Computed values

compound, system, functional, remark, result
5-atom Pt cluster on bare β-Si3N4(0001), "most stable structure located, not reacted with the substrate", PBEsol, "the same calculation in r2SCAN+rVV10 missed its lab check; the program warned about an electronic state; the surface is metastable, as it has a lower form", "E_bind per atom, free-atom reference (positive = stable) 5.97 eV"
"fcc copper (331) with a clean, smooth surface", smallest surface unit cell, r2SCAN, -, Δd_12/d_12 -14.2 %
gaseous Ta(NtBu)(NH2)3, name: triamido(tert-butylimido)tantalum, PBE0-D3(BJ)//ωB97X-D3(BJ), not checked against measurements, ionization energy without geometry relaxation 8.23 eV; AIE 7.48 eV
wurtzite-structure AlN with an overall cation-site B fraction of 25% and the dopants placed only in every other basal plane, "free of stress, Al36B12N48 per cell, coherent 180° polarization switching through the hexagonal layered form", LDA, not checked against measurements, "transition-state energy for polarization switching, relative to the initial polar state 336.4 meV per formula unit; energy difference between the reversed and initial states at fixed dopant positions 0.0 meV per formula unit"